Calculated properties

Calculations on ScTa5 (space group P-62m) with DFT (PBEsol) (remark: without LO-TO splitting) yield a highest zone-center phonon of 211 cm-1.